{"formula": "2D SnTe (monolayer, SnS prototype)", "case": "at +4% strain along the armchair axis with the other axis held, uniform polarization reversal at fixed lattice", "xc": "HSE06 on r²SCAN+rVV10 geometries", "remark": "not checked against measurements; not at this method's own saddle", "switching barrier [meV per 4-atom cell]": 61.52}
{"formula": "2D GeS (monolayer, SnS prototype)", "case": "biaxially strained by +1%, homogeneous polarization reversal with the lattice clamped", "xc": "PBEsol", "remark": "not checked against measurements", "switching barrier [meV per 4-atom cell]": 106.92}
{"formula": "an SnS-type monolayer of GeSe", "case": "at -2% strain along the zigzag axis with the other axis held, uniform polarization reversal at fixed lattice", "xc": "LDA", "remark": "not checked against measurements", "switching barrier [meV per 4-atom cell]": 24.99}
{"formula": "an SnS-type monolayer of SnS", "case": "at -2% strain along the zigzag axis with the other axis held, uniform polarization reversal at fixed lattice", "xc": "PBEsol", "remark": "not checked against measurements", "switching barrier [meV per 4-atom cell]": 1.79}